Computed values

According to r2SCAN meta-GGA, Pt3NiW2 [P2_1/m, no. 11] has a shear modulus of 132 GPa and a Young's modulus of 345 GPa.
According to PBE0, ThAl2SrO6 [Cmcm, no. 63] has a calculated band gap of 6.53 eV.
According to HSE06 hybrid DFT, Mg10(CN2)9Cl2 [P-3m1] has a calculated band gap of 5.15 eV.
According to r2SCAN+rVV10, ZnPdB2O6 [P2_1/c, no. 14] has a volume of 9.1 Å³/atom.
According to DFT (PBEsol), Pt4Sb [I4/m] has a volume of 16.2 Å³/atom.
According to HSE06 hybrid DFT, WCuGdKO6 [P2_1/m, no. 11] has a calculated least direct gap of 3.74 eV, a density of 6.70 g/cm³ and an energy above competing phases of 59 meV/atom.
At the r2SCAN+rVV10 level, the (101) surface of CaSb3S3Br5 [Pm] shows a surface energy of 0.26 J/m2.
At the r2SCAN meta-GGA level, SnTaRu2 [I4/mmm, no. 139] shows a bulk modulus of 244 GPa.
At the GW (G0W0@r2SCAN) level, NaBC [P6_3/mmc, no. 194] shows a calculated band gap of 1.97 eV.
At the r2SCAN meta-GGA level, Zn11I2O18 [P-3, no. 147] shows a volume of 11.4 Å³/atom.
According to r2SCAN meta-GGA, SrNi7In6 [Ibam] (no spin) has a formation energy of -0.20 eV/atom.
At the r2SCAN+rVV10 level, ZnBiO2F (001) [P4mm, no. 99] shows a surface energy of 0.81 J/m2.
According to DFT (PBEsol), Mo2Ta7RbN10 [P-6m2, no. 187] has a bulk modulus of 296 GPa.
At the r2SCAN meta-GGA level, VTa4C5 [I4/m, no. 87] shows a largest atomic moment of 1.18 μB, a magnetisation of 0.00 T, a size of the spin polarisation at Fermi level of 0.00 % and a lead of parallel spins over the best other order of -66 meV per magnetic atom.
According to r2SCAN meta-GGA, Al4RuCo3 [R-3m, no. 166] has a formation energy of -0.59 eV/atom.
According to r2SCAN meta-GGA, BaLiN (100) [P4_2/mmc, no. 131] has a work function of 1.64 eV.
At the r2SCAN meta-GGA level, PdSeBr [P42/mmc] shows a bulk modulus of 35 GPa.
At the r2SCAN+rVV10 level, RaAc5Sb2Te4 [P4/mmm] shows a formation energy of -1.72 eV/atom.
Measurements on W5Si3 (I4/mcm) find a formation enthalpy of -170 kJ/mol, or -0.22 eV/atom. At the DFT-LDA level, pentatungsten trisilicide [P4/nmm, no. 129] shows a formation energy of -0.25 eV/atom.
At the r2SCAN meta-GGA level, MgCuSbO4 [Imma, no. 74] shows a bulk modulus of 127 GPa.
At the r2SCAN meta-GGA level, Ca6Mg7Pt16 [Fm-3m] shows a magnetic moment of 0.00 μB/atom.
At the r2SCAN+rVV10 level, In2Ag2SiS6 [Cc, no. 9] shows a volume of 22.6 Å³/atom.
According to r2SCANh, Nb8AlB7O32 [I-42m, no. 121] has a magnetic moment of 0.00 μB/atom.
At the optB86b-vdW level, NbTe2I2 [C2/m, no. 12] shows a magnetic moment of 0.00 μB/atom.